DFT results

W2Sb3O9(BO3) (space group P1, No. 1) was studied in r²SCAN, where its calculated band gap equals 2.68 eV.
Within r²SCAN, the lithium tin antimonide Li2SnSb2 (space group I-42d, No. 122) is found to have a calculated band gap of 0.72 eV.
Within PBEsol, the cesium palladium phosphide CsPd2P2 (space group I4/mmm, No. 139) is found to have a net magnetic moment of 0.00 μB per atom.
Within PBEsol, KBa4Zn2Al3Bi (space group P-6m2, No. 187) is found to have a density of 5.00 g/cm³ and a states at Fermi level of 0.26 per eV per atom.
germania (GeO2) (space group I4/mcm, No. 140) (gap: G0W0) was studied in the Bethe-Salpeter equation (on r2SCAN's bands), where its binding energy of the lowest singlet exciton by the Bethe-Salpeter equation equals 0.522 eV, its height of the first bright exciton above the lowest singlet equals 0.000 meV, its total oscillator strength of the first bright exciton equals 1.71 per nm³, its best-polarised oscillator strength of the first bright exciton equals 2.6 per nm³ and its height of the lowest singlet exciton above the lowest triplet equals 254.3 meV.
the lead aluminum telluride PbAl2Te4 (space group I422, No. 97) was studied in r2SCAN+rVV10, where its calculated band gap equals 1.23 eV.
Within r²SCAN, the rubidium potassium sulfide RbKS (space group Pnma, No. 62) is found to have a density of 2.67 g/cm³, an energy above competing phases of -8 meV/atom and a cohesive energy of 2.76 eV/atom.
Within r²SCAN, the nickel copper beryllium silicide Ni2CuBe2Si (space group P-3m1, No. 164) is found to have a phonon-limited resistivity at 300 K along the best direction in r2SCAN of 7.73 μΩ cm, a ratio of the highest to the lowest resistivity by direction in r2SCAN of 1.43, a phonon-limited resistivity at 77 K by Ziman's formula in r2SCAN of 1.01 μΩ cm, a rise of the phonon-limited resistivity with temperature at 300 K of 0.40 % per K, a Drude lifetime of the electrons at 300 K in r2SCAN of 11.3 fs and a plasma energy in r2SCAN of 7.10 eV.